{"formula": "CaF2 (calcium fluoride)", "sg": "Fm-3m, #225", "case": "Au at the Ca position", "xc": "G0W0 from r²SCAN + r²SCAN relaxation energies", "remark": "spin-orbit coupling matters here, and is left out; less sure for a partly filled d or f shell; the host's gap may be too narrow; not converged with the cell's size; not checked against measurements", "transition level above valence band (+1/0) [eV]": 3.62, "transition level above valence band (0/-1) [eV]": 5.75}
{"formula": "diamond (C)", "case": "Ge-H pair (Ge_C–H_i), total spin moment of 1 μB in the 0 charge state and 0 μB in the -1 charge state, with a metastable structure in the 0 charge state", "xc": "HISS", "remark": "the pair isn't bound at some charges; this method missed its lab check", "transition level above valence band (0/-1) [eV]": 4.38, "transition level below conduction band (0/-1) [eV]": 1.64}
{"formula": "GeAsSe", "sg": "Pnna", "case": "interstitial B", "xc": "DD-RSH-CAM", "remark": "a lower state may be missing; this method missed its lab check", "transition level above valence band (-1/-3) [eV]": 2.10, "transition level below conduction band (-1/-3) [eV]": 0.36}
{"formula": "isolated germanium adatom on an unsupported 2H-MoTe2 monolayer", "xc": "dielectric-dependent range-separated hybrid r²SCAN", "remark": "such values missed their lab check", "transition level above valence band (+2/+1) [eV]": 0.39, "transition level below conduction band (+2/+1) [eV]": 1.51, "transition level relative to the vacuum level (+2/+1) [eV]": -5.01, "transition level above valence band (+1/0) [eV]": 0.72, "transition level below conduction band (+1/0) [eV]": 1.18, "transition level relative to the vacuum level (+1/0) [eV]": -4.68}